With r2SCAN meta-GGA, we obtain for SrMn3O6 (C2) a volume per atom of 13.3 Å³ per atom. With r2SCAN meta-GGA, we obtain for tetragonal AlFe<sub>4</sub>Si<sub>8</sub> (P4/mmm, tetragonal) a density ρ of 4.73 g/cc, a formation energy with respect to competing phases of 87 meV/atom, an E<sub>coh</sub> of 4.76 eV atom⁻¹ and a total density of states (TDOS) at E<sub>F</sub> of 0.19 per eV per atom. Experiment gives Bi3AgS5 (C2/m) a formation enthalpy of -323.4 kJ/mol (298 K, EMF). Calculations on hexagonal Bi<sub>3</sub>AgS<sub>5</sub> (P6<sub>3</sub>/mcm, hexagonal) with r2SCAN+D4 yield a heat of formation of -0.23 eV atom⁻¹. Calculations on CsSbF6 (R-3) with DFT (PBE) yield a heat of formation of -2.57 eV atom⁻¹.